Calculations on Nb2Se (C2/m, No. 12) with r2SCAN yield a one-dimensional rms displacement of Nb atoms at 298 K of 0.066 Å and a one-dimensional rms displacement of Se atoms at 298 K of 0.072 Å.

Calculations on AlCr5Se8 (F-43m, No. 216) with r2SCAN yield a one-dimensional rms displacement of Al atoms at 298 K of 0.087 Å, a one-dimensional rms displacement of Cr atoms at 298 K of 0.087 Å and a one-dimensional rms displacement of Se atoms at 298 K of 0.086 Å.